| Crystal | Symmetry | Case | Method | Remark | Result |
|---|---|---|---|---|---|
| InGaZnO4 | P2/m | N on O's site, with its cations ordered, on the O site with 3 In + 1 Zn neighbours at a mean 2.12 Å, net spin 1 μB at charge +4 and 2 μB at charge +3, in a metastable form at charge +3 | HISS | it has rearranged away from the named sites; one charge is never the lowest (negative U); an unsure charge correction; this method missed its lab check | (4+/3+) transition level above the valence band 3.14 eV; (4+/3+) transition level below the conduction band 0.90 eV |
| monoclinic hafnium oxide | P2₁/c, #14 | Bi incorporated on the Hf sublattice, total spin moment of 1 μB in the 0 charge state and 0 μB in the -1 charge state | HISS | one charge is never the lowest (negative U); this method missed its lab check | (0/−) acceptor level above the valence band 2.43 eV; (0/−) acceptor level below the conduction band 4.14 eV |
| sinoite (disilicon dinitride oxide) | - | As incorporated on the Si sublattice | r2SCAN with HSE06 band edges | the host's gap may be too narrow; this method missed its lab check | (+/−) transition level above the valence band 3.63 eV; (+/−) transition level below the conduction band 2.98 eV |
| an adatom of I on free-standing monolayer 2H-WS2 | - | - | r2SCAN+rVV10+SOC | such values missed their lab check | (+/0) donor level above the valence band -0.35 eV; (+/0) donor level below the conduction band 2.06 eV; defect level ε(+1/0) with respect to the vacuum level -6.08 eV; (0/−) acceptor level above the valence band 1.21 eV; (0/−) acceptor level below the conduction band 0.50 eV; defect level ε(0/-1) with respect to the vacuum level -4.51 eV |
| Rh on Mo's site in free-standing monolayer 2H-MoS2 | - | - | rev-vdW-DF2 | such values missed their lab check | (0/−) acceptor level above the valence band 1.30 eV; (0/−) acceptor level below the conduction band 0.43 eV; defect level ε(0/-1) with respect to the vacuum level -4.86 eV |
| low quartz (silica) | - | Ge incorporated on the Si sublattice | DD-RSH-CAM | the host's gap may be too wide | (0/2−) transition level above the valence band 9.10 eV; (0/2−) transition level below the conduction band 1.82 eV |
| diamond cubic Si | Fd-3m | Zn on Si's site next to interstitial Cu, in its lowest form at each charge | DFT (r2SCAN) | - | (0/−) acceptor level above the valence band 0.21 eV; pressure coefficient of ε(0/-1) − E_V -5 meV/GPa; shift per unit pressure of the (0/-1) trap depth measured from the conduction band edge, E_C − E_T -13 meV/GPa |
| cubic aluminum antimonide | - | F incorporated on the Sb sublattice | hybrid DFT (HSE06) | spin-orbit coupling matters here, and is left out | (2+/0) transition level above the valence band 0.40 eV; (2+/0) transition level below the conduction band 1.35 eV; (0/2−) transition level above the valence band 1.07 eV; (0/2−) transition level below the conduction band 0.68 eV |
| free-standing single layer of 1T-SnS₂ with one adsorbed nickel atom | - | - | hybrid DFT (HSE06) | such values missed their lab check | (+/0) donor level above the valence band 1.62 eV; (+/0) donor level below the conduction band 0.90 eV; defect level ε(+1/0) with respect to the vacuum level -5.82 eV; (0/−) acceptor level above the valence band 2.70 eV; (0/−) acceptor level below the conduction band -0.17 eV; defect level ε(0/-1) with respect to the vacuum level -4.75 eV |
| t-zirconia | - | P incorporated on the Zr sublattice | hybrid DFT (HSE06) | the host's gap may be too narrow; this method missed its lab check | (+/−) transition level above the valence band 4.53 eV; (+/−) transition level below the conduction band 1.21 eV |
| MgO | Fm-3m | Be on Mg's site | DD-RSH-CAM | the carriers may be the host's own; a charge may not be stable; the host's gap may be too wide | (2+/+) double donor level above the valence band 1.08 eV; (2+/+) double donor level below the conduction band 7.45 eV |
| w-aluminum nitride | - | B-N pair (B_Al–Nᵢ), minimum-energy configuration at every charge state | hybrid DFT (HSE06) | not checked against measurements | (0/−) acceptor level above the valence band 2.72 eV; pressure coefficient of ε(0/-1) − E_V 3 meV/GPa; shift per unit pressure of the (0/-1) trap depth measured from the conduction band edge, E_C − E_T 41 meV/GPa |
| I_S defect in a free-standing 1T-HfS₂ monolayer | - | - | dielectric-dependent range-separated hybrid r2SCAN | a shallow level, mostly set by the cell's size; depends on the cell's size; such values missed their lab check | (+/0) donor level above the valence band 2.36 eV; (+/0) donor level below the conduction band 0.69 eV; defect level ε(+1/0) with respect to the vacuum level -5.13 eV |
| sapphire (alumina) | - | Se incorporated on the O sublattice | DD-RSH-CAM | the host's gap may be too wide | (5+/4+) transition level above the valence band 2.31 eV; (5+/4+) transition level below the conduction band 7.67 eV |
| Ga_Se defect in a free-standing GaSe monolayer | - | - | r2SCAN+rVV10 | such values missed their lab check | (2+/+) double donor level above the valence band -0.55 eV; (2+/+) double donor level below the conduction band 3.14 eV; defect level ε(+2/+1) with respect to the vacuum level -6.63 eV; (+/0) donor level above the valence band 0.38 eV; (+/0) donor level below the conduction band 2.21 eV; defect level ε(+1/0) with respect to the vacuum level -5.70 eV |
| zinc telluride | F-43m, #216 | Ru interstitial | hybrid DFT (HSE06) | a lower state may be missing; spin-orbit coupling matters here, and is left out; less sure for a partly filled d or f shell; this method missed its lab check | (+/0) donor level above the valence band 0.79 eV; (+/0) donor level below the conduction band 1.53 eV |
| alpha-silicon nitride | P31c, #159 | Rh incorporated on the Si sublattice, Wyckoff position 6c, coordinated by 4 N at an average distance of 1.74 Å | DD-RSH-CAM | less sure for a partly filled d or f shell; an unsure finite-size correction; the carriers may be the host's own; a charge may not be stable | (4−/5−) transition level above the valence band 6.64 eV; (4−/5−) transition level below the conduction band 0.61 eV |
| rhombohedral barium titanate | - | B incorporated on the O sublattice | r2SCAN with HSE06 band edges | not converged with the cell's size; a charge may not be stable; an unsure finite-size correction; the host's gap is unsure | (5+/2−) transition level above the valence band 3.49 eV; (5+/2−) transition level below the conduction band 0.47 eV |
| 3C-silicon carbide | F-43m, #216 | Mn incorporated on the C sublattice | DD-RSH-CAM | less sure for a partly filled d or f shell; a charge may not be stable; this method missed its lab check | (3+/2+) triple donor level above the valence band 0.29 eV; (3+/2+) triple donor level below the conduction band 2.16 eV |
| wurtzite ZnO | P63mc | C on O's site, in its lowest form at each charge | DD-r2SCAN | not checked against measurements | (0/−) acceptor level above the valence band 2.73 eV; pressure coefficient of ε(0/-1) − E_V -3 meV/GPa; shift per unit pressure of the (0/-1) trap depth measured from the conduction band edge, E_C − E_T 18 meV/GPa |
| wurtzite BeO | P63mc | Ga on Be's site | r2SCAN with HSE06 band edges | the host's gap may be too narrow; this method missed its lab check | (+/−) transition level above the valence band 7.08 eV; (+/−) transition level below the conduction band 2.49 eV |
| rutile (titanium dioxide) | - | Ru interstitial | r2SCAN with HSE06 band edges | a lower state may be missing; less sure for a partly filled d or f shell; a charge may not be stable; the host's gap is unsure | (4+/3+) transition level above the valence band 1.65 eV; (4+/3+) transition level below the conduction band 1.73 eV; (3+/2+) triple donor level above the valence band 1.75 eV; (3+/2+) triple donor level below the conduction band 1.63 eV |
| MgAl2O4 spinel | Fd-3m | C on Mg's site | G0W0@r2SCAN + r2SCAN relaxation energies | the host's gap may be too narrow; not converged with the cell's size; not checked against measurements | (2+/0) transition level above the valence band 5.33 eV; (0/−) acceptor level above the valence band 6.14 eV |
| substitutional C on the Te site in freestanding 2H-WTe₂ monolayer | - | - | r2SCAN+rVV10 | such values missed their lab check | (0/−) acceptor level above the valence band 0.88 eV; (0/−) acceptor level below the conduction band 0.30 eV; defect level ε(0/-1) with respect to the vacuum level -4.00 eV; (−/2−) double acceptor level above the valence band 1.60 eV; (−/2−) double acceptor level below the conduction band -0.42 eV; defect level ε(-1/-2) with respect to the vacuum level -3.28 eV |
| wurtzite gallium nitride | - | Re incorporated on the Ga sublattice | DD-RSH-CAM | spin-orbit coupling matters here, and is left out; less sure for a partly filled d or f shell | (4+/3+) transition level above the valence band 0.46 eV; (4+/3+) transition level below the conduction band 3.17 eV; (3+/2+) triple donor level above the valence band 0.71 eV; (3+/2+) triple donor level below the conduction band 2.92 eV; (2+/+) double donor level above the valence band 2.43 eV; (2+/+) double donor level below the conduction band 1.21 eV |
| Mo on Zr's site in free-standing monolayer 1T-ZrS2 | - | - | r2SCAN+rVV10 | such values missed their lab check | (2+/+) double donor level above the valence band -0.02 eV; (2+/+) double donor level below the conduction band 1.56 eV; defect level ε(+2/+1) with respect to the vacuum level -6.82 eV; (+/0) donor level above the valence band 0.33 eV; (+/0) donor level below the conduction band 1.20 eV; defect level ε(+1/0) with respect to the vacuum level -6.47 eV |
| substitutional Zr–Se vacancy complex, with Zr at the Mo site, in freestanding monolayer 2H-MoSe₂ | - | - | r2SCAN+rVV10+SOC | its spin or shape changed in this method; such values missed their lab check | (0/−) acceptor level above the valence band 0.52 eV; (0/−) acceptor level below the conduction band 0.94 eV; defect level ε(0/-1) with respect to the vacuum level -4.96 eV; (−/2−) double acceptor level above the valence band 1.30 eV; (−/2−) double acceptor level below the conduction band 0.16 eV; defect level ε(-1/-2) with respect to the vacuum level -4.18 eV |
| cubic scandium oxide | - | Cr interstitial | r2SCAN with HSE06 band edges | a lower state may be missing; less sure for a partly filled d or f shell; an unsure finite-size correction; the carriers may be the host's own; a charge may not be stable; the host's gap may be too narrow | (4+/3+) transition level above the valence band 0.42 eV; (4+/3+) transition level below the conduction band 5.27 eV |
| 2H-WSe2 | P63/mmc | B on W's site | r2SCAN+rVV10 with HSE06 band edges | this method missed its lab check | (0/−) acceptor level above the valence band 0.62 eV; (0/−) acceptor level below the conduction band 0.88 eV; (−/2−) double acceptor level above the valence band 1.07 eV; (−/2−) double acceptor level below the conduction band 0.44 eV |
| rutile tin dioxide | - | Ta incorporated on the Sn sublattice | HSE06 + a hydrogenic model with r2SCAN's band mass | spin-orbit coupling matters here, and is left out; less sure for a partly filled d or f shell; the host's gap may be too narrow; this method missed its lab check | (+/0) donor level above the valence band 2.84 eV; (+/0) donor level below the conduction band 0.03 eV |
| hexagonal germanium dioxide | - | As incorporated on the Ge sublattice | G0W0@r2SCAN + r2SCAN relaxation energies | the host's gap may be too narrow; not converged with the cell's size; not checked against measurements | (+/−) transition level above the valence band 4.89 eV |
| La on Pt's site in free-standing monolayer 1T-PtSe2 | - | - | r2SCAN+rVV10+SOC | such values missed their lab check | (+/0) donor level above the valence band -0.14 eV; (+/0) donor level below the conduction band 1.54 eV; defect level ε(+1/0) with respect to the vacuum level -5.89 eV; (0/−) acceptor level above the valence band 0.75 eV; (0/−) acceptor level below the conduction band 0.64 eV; defect level ε(0/-1) with respect to the vacuum level -5.00 eV |